crystal, symmetry, theory, ΔEf [eV/atom], experiment
AuIn₂ intermetallic, No. 140, PET-MAD-S 1.6 (machine-learned potential), -0.16, AuIn2 (Fm-3m): formation enthalpy -18 kcal/mol (298.15 K)